Cs₂NaGaH₆ [#225] | r²SCAN | density 3.84 g/cm³ | energy above competing phases 57 meV/atom | cohesive energy 2.15 eV/atom
Sr3Fe2O4Cl2 [I4/mmm] | GGA-PBE | density 4.67 g/cm³ | energy above competing phases 90 meV/atom | cohesive energy 4.81 eV/atom | states at Fermi level 0.27 per eV per atom
FeIrO₄ [#109] | r2SCAN+U | density 8.17 g/cm³ | states at Fermi level 0.16 per eV per atom
Mg₂CoO₃ [#71] | r2SCAN+U | density 4.56 g/cm³ | energy above competing phases 1 meV/atom
titanium(III) oxide (Ti₂O₃) [#199] | r2SCAN+U+rVV10 | density 4.36 g/cm³ [measured: Ti2O3 (R-3c): density 4.486 g/cm³ (298 K)]
MnCoB [#51] | r²SCAN | density 7.20 g/cm³ | cohesive energy 4.99 eV/atom | states at Fermi level 0.275 per eV per atom
CaPb₃ [#221] | r²SCAN | density 9.25 g/cm³ | energy above competing phases -72 meV/atom | states at Fermi level 0.24 per eV per atom
lanthanum trihydride (LaH₃) [#185] | r²SCAN | density 4.83 g/cm³ | energy above competing phases -34 meV/atom | cohesive energy 3.42 eV/atom [measured: LaH3 (fcc, Fm-3m): density 5.28 g/cm³]
RbAgTe [#129] | r2SCAN+rVV10 | density 5.54 g/cm³ | energy above competing phases 30 meV/atom | cohesive energy 2.88 eV/atom
LiGaGe [#186] | r²SCAN | density 4.85 g/cm³ | energy above competing phases 9 meV/atom | cohesive energy 3.08 eV/atom [measured: density 4.84 g/cm³ (hexagonal, from lattice constants)]
KCuZnTe₂ [#66] | GGA-PBE | density 4.94 g/cm³ | cohesive energy 2.59 eV/atom [measured: KCuZnTe2 (tetragonal, I4/mmm): density 5.172 g/cm³ (X-ray density)]
nickel carbodiimide (NiCN₂) [#166] | r²SCAN | density 4.17 g/cm³ | energy above competing phases 53 meV/atom | cohesive energy 5.42 eV/atom
Ag₂TiIn [#139] | r²SCAN | density 8.65 g/cm³ | cohesive energy 3.23 eV/atom | states at Fermi level 0.40 per eV per atom
Li₅Fe₃O₈ [#5] | r2SCAN+U | density 3.94 g/cm³ | energy above competing phases 17 meV/atom
PdPtI₄ [#2] | optB86b-vdW | density 6.94 g/cm³ | energy above competing phases 59 meV/atom
Ca7UGe8 [Cmm2] | r²SCAN | density 4.65 g/cm³ | energy above competing phases 22 meV/atom | cohesive energy 3.88 eV/atom | states at Fermi level 0.32 per eV per atom